DFT results

gaseous BH2⁺, singlet, cation of: boron dihydride by ωB97X-D3(BJ) => harmonic wavenumber (mode 1 of 4 in ascending order) 996 cm-1, harmonic wavenumber (mode 2 of 4 in ascending order) 996 cm-1, harmonic wavenumber (mode 3 of 4 in ascending order) 2677 cm-1, harmonic wavenumber (mode 4 of 4 in ascending order) 2963 cm-1